hexagonal gallium selenide (GaSe) (#187), carriers: electrons by full matrix elements in PBEsol, on HSE06's bands -> electron mobility from full matrix elements 490 cm²/(V s)